{"compound": "non-crystalline Si3N4 with 4.3 surface NH2 and 4.3 surface NH per square nanometer", "system": "reaction N-H* + HfCl4 → N-HfCl3* + HCl at a full inhibitor layer of (3-aminopropyl)triethoxysilane (bound by APTES → SiC9H22NO3* + H*; 1.7 per nm²), less one molecule per cell,, lateral cell area: 1.16 nm²", "method": "HSE06-D3(BJ)//r2SCAN+rVV10", "remark": "not checked against measurements; an unconfirmed saddle; its edge-sharing tetrahedra may be unusually reactive; one patch of a glass that a learned potential made; the slab has a lower form", "ΔETS (vs. separated reactants) [eV]": -1.93, "reaction barrier from the adsorbed state [eV]": 0.73, "ETS(inhibited) − ETS(uninhibited), each at its best site [eV]": -0.43}
{"compound": "bare W(110) surface", "system": "reaction [C4H9S]* + HfCp2Cl2 → Cl* + [C4H9S]Hf(C5H5)2Cl (HfCp2Cl2 = dichlorobis(cyclopentadienyl)hafnium) at a full inhibitor layer of butanethiol (bound by BuSH → C4H9S* + ½ H2; 6.1 per nm²), lateral cell area: 1.48 nm²", "method": "rev-vdW-DF2//r2SCAN+rVV10", "remark": "not checked against measurements; an inhibitor lifts off the surface, over an unknown barrier; from a constrained structure, not a true saddle", "ΔETS (vs. separated reactants) [eV]": 5.96, "reaction barrier from the adsorbed state [eV]": 6.30}
{"compound": "Ru(0001), with a quarter layer of O in hcp hollows (2×2)", "system": "reaction [C6H6N]* + MoCl5 → Cl* + [C6H6N]MoCl4* at a full inhibitor layer of aniline (bound by aniline → C6H6N* + ½ H2; 4.0 per nm²), 1.76 nm² cell", "method": "r2SCAN+rVV10", "remark": "an unconfirmed saddle", "q_Bader of the reacting Ru atom at the transition state [e]": 0.45, "q_Bader of the reacting N atom at the transition state [e]": -1.20, "q_Bader of the reacting Mo atom at the transition state [e]": 1.80, "q_Bader of the reacting Cl atom at the transition state [e]": -0.56}
{"compound": "hexagonal La2O3(0001) surface with a hydroxyl density of 10.0 OH/nm²", "system": "MoO2Cl2 adsorbed on a full inhibitor layer of butanethiol (bound by BuSH + OH* → C4H9S* + H2O; 5.8 per nm²), less one molecule per cell,, lateral cell area: 1.20 nm²", "method": "rev-vdW-DF2//r2SCAN+rVV10", "remark": "not checked against measurements; the slab has a lower form; the surface has many forms, and lower ones may exist", "ΔE_ads for the molecularly adsorbed state (negative = stable) [eV]": -0.49}
{"compound": "bare Cu(111)", "system": "bis(ethylcyclopentadienyl)ruthenium adsorbed on a full inhibitor layer of 1,2,4-triazole (bound by triazole → C2H2N3* + ½ H2; 5.4 per nm²), less one molecule per cell,, 1.48 nm² cell", "method": "transition-state theory on r2SCAN+rVV10", "remark": "not checked against measurements; with estimated vibrations", "activation energy for molecular desorption from the Arrhenius equation at 250 °C [eV]": 0.65, "log10(A_des / s⁻¹) for molecular desorption at 250 °C": 18.2, "lg(k_des/s⁻¹), molecular desorption, T = 150 °C": 10.5, "lg(k_des/s⁻¹), molecular desorption, T = 250 °C": 12.0, "lg(k_des/s⁻¹), molecular desorption, T = 350 °C": 13.0}
{"compound": "bare TiN(100)", "system": "reaction C4H10N* → C4H9N + H* at a full inhibitor layer of butylamine (bound by BuNH2 → C4H10N* + ½ H2; 5.6 per nm²), 1.78 nm² cell", "method": "r2SCAN+rVV10", "dTS(C–H) of the bond cleaved in the reaction [Å]": 1.97, "dTS(N–Ti) of the bond cleaved in the reaction [Å]": 2.13, "lower limit of the transition-state imaginary frequency [cm^-1]": 296, "zero-point energy (ZPE) correction to the activation barrier [eV]": -0.13}
{"compound": "HfO2(-111) (monoclinic, hydroxylated, terminal OH 2.3/nm², bridging OH 2.3/nm²)", "system": "reaction O-H* + MoF6 → O-MoF5* + HF (with that O pulled off the surface), lateral cell area: 1.31 nm²", "method": "r2SCAN+rVV10", "q_Bader of the reacting H atom at the transition state [e]": 0.67, "q_Bader of the reacting Mo atom at the transition state [e]": 3.06, "q_Bader of the reacting F atom at the transition state [e]": -0.75}
{"compound": "a-SiO2 (4.1 OH/nm²)", "system": "reaction AlH3(NMe3) → AlH3* + NMe3 (AlH3(NMe3) = trihydrido(trimethylamine)aluminium), lateral cell area: 1.45 nm²", "method": "rev-vdW-DF2//r2SCAN+rVV10", "remark": "not checked against measurements; one patch of a glass that a learned potential made; the slab has a lower form", "ΔE, separated reactants → adsorbed products [eV]": -0.28, "reaction energy from the separated reactants to the separated products [eV]": 0.24, "product desorption energy [eV]": 0.52}
{"compound": "wurtzite CoO(0001) with 5.7 bridging OH per nm² (a model of cobalt's native oxide), carrying the product of MoO2Cl2 → MoO2Cl* + Cl*", "system": "reaction MoO2Cl* + H2 → MoHO2* + HCl, lateral cell area: 1.40 nm²", "method": "r2SCAN+rVV10", "H–Cl separation at the saddle point for the bond that forms [Å]": 1.52, "Mo–H separation at the saddle point for the bond that forms [Å]": 1.84, "H-H separation in the transition state, bond broken in the reaction [Å]": 1.03, "dTS(Mo–Cl) of the bond cleaved in the reaction [Å]": 3.12, "lower limit of the transition-state imaginary frequency [cm^-1]": 203, "zero-point energy difference between the transition state and the separated reactants [eV]": 0.09}
{"compound": "Si0.5Ge0.5(100), with OH on each dimer's Si and H on its Ge, on alternate sides of the row", "system": "reaction O-H* + MoF6 → O-MoF5* + HF, 1.22 nm² cell", "method": "r2SCAN+rVV10", "remark": "this method missed its lab check on barriers; an electron probably moves on adsorption; one random arrangement of the alloy", "reaction barrier from the adsorbed state [eV]": 0.57}
{"compound": "2×1 reconstruction of Si(100) with one NH2 and one H coadsorbed on each dimer and NH2 at the same end of every dimer in a row", "system": "reaction [C4H9S]* + HfCl4 → Cl* + [C4H9S]HfCl3 at a full inhibitor layer of butanethiol (bound by BuSH + NH2* → C4H9S* + NH3; 3.4 per nm²), less one molecule per cell,, lateral cell area: 1.18 nm²", "method": "optB88-vdW//r2SCAN+rVV10", "remark": "not checked against measurements", "ΔE, separated reactants → adsorbed products [eV]": -0.84}
{"compound": "bare cubic-phase TaN(100) with a distortion", "system": "(2,4-dimethylpentadienyl)(ethylcyclopentadienyl)ruthenium adsorbed, lateral cell area: 1.54 nm²", "method": "rev-vdW-DF2//r2SCAN+rVV10", "remark": "not checked against measurements; crowded by its periodic images; its electronic state is in doubt; the adsorbed molecule has a nearly broken bond; the ideal slab's distortion is peculiar to this cell", "ΔE_ads for the molecularly adsorbed state (negative = stable) [eV]": -2.86}